hexafluoroacetylacetone (enol) adsorbed on bare Mo(110), adsorbed without dissociation, 0.89/nm²
functional: vdW-DF2
shortest bond from adsorbate C to surface Mo: 2.24 Å